With r2SCAN+rVV10, we obtain for tantalum at an interstitial site in zinc-blende AlSb a dNN(Ta–Al) at q = +1 of 2.65 Å and a dNN(Ta–Al) at q = -1 of 2.63 Å.